vdW-DF2 gives ethanol vapor adsorbed on unpassivated Ru(0001) (non-dissociative adsorption, θ = 0.99 nm⁻²) a shortest bond from adsorbate O to surface Ru of 2.39 angstrom. RPBE predicts that H2O on clean RuAl(110) (non-dissociative adsorption, θ = 1.00 nm⁻²) has a shortest bond from adsorbate O to surface Ru of 2.46 angstrom.